DFT results

| Crystal | Case | Functional | σ̄_lat at peak normal stress, tension positive [GPa] |
|---|---|---|---|
| a perfect crystal of fcc Cu | pulled normal to (117) at 0 K with the lateral lattice held and no shear, in its smallest cell, which allows no slip | r2SCAN | 15.9 |